DFT results

According to RPBE ΔSCF on r2SCAN+rVV10 geometries, a surface Mo atom (bonded to O and 10 Mo, and to Cl of the adsorbate; 1.1 Å below the adsorbate-free surface's top heavy atom; one of 2 alike) beside reacted SiCl4 (split into Cl3Si (on O) and Cl (on Mo)) on half-monolayer (2×1) phase of O in triply coordinated sites on Mo(110) (areal coverage of 0.89 per square nanometer) (remark: its lab check passed, but had no case like this; other products may be lower) has a core-level Mo 3d5/2 binding energy (from the Fermi level, calibrated to one measured line) of 228.06 eV and a core-level Mo 3d5/2 binding-energy shift (relative to the substrate's own line) of 0.16 eV.